| compound | system | method | remark | result |
|---|---|---|---|---|
| clean (110) surface of tungsten | reaction C2H5S2* → C2H5S* + S* at a full inhibitor layer of 1,2-ethanedithiol (bound by ethanedithiol → C2H5S2* + ½ H2; 3.4 per nm²), 1.48 nm² surface unit cell | transition-state theory on rev-vdW-DF2//r2SCAN+rVV10 | r2SCAN+rVV10 missed its lab check on layers' densities and losses; the products may lie far above their lowest places; with estimated vibrations | log10 of the reverse rate constant in s⁻¹ (250 °C) 4.0 |
| Cl-covered m-HfO₂(1̄11) (terminal: 2.3 nm⁻², bridging: 6.9 nm⁻²) | reaction Mo(PhEt)2 → Mo(PhEt)* + PhEt (Mo(PhEt)2 = bis(ethylbenzene)molybdenum), 1.31 nm² slab cell, gas phase at 10 Pa | transition-state theory on r2SCAN+rVV10 | this method missed its lab check on sticking probabilities; a lower path may exist; a spin crossing wasn't calculated; includes the strain of a crowded layer; the saddle may be that of another motion | log10 of the reverse rate constant in s⁻¹ (250 °C) 7.2; log10 of the reaction probability per collision (250 °C) -13.0 |